DFT results

Ba2ThAg2Se5 in C2/m, Rb substituting for Ba, 1 in 6 by BEEF-vdW (remark: doubtful: it includes the strain energy of another functional's geometry) => substitution energy E_sub 2.70 eV
TiCoSi in P-62m, substitutional platinum on the silicon site (next to 3 Co and 6 Ti), 1 in 9 by DFT-PBEsol (remark: doubtful: the average over energy may be far from the value at the Fermi level itself, and can even change the other way) => D(E) averaged from about 0.4 eV below to about 0.4 eV above E_F 0.756 states/eV per atom
ZrRhAg₂ in I4/mmm, (100) face, 7.6 Å film by SG4 => D(E) averaged from about 0.2 eV below to about 0.2 eV above E_F 0.533 states/eV per atom
CrN in I4/m by DFT (r2SCAN) => lattice parameter a 7.517 Å